When alpha-CsPbI3 in Pm-3m is calculated with HSE06, the calculated band gap is 1.87 eV.